According to r2SCAN meta-GGA, InWHf2 [P4/mmm] has a bulk modulus B of 139 GPa.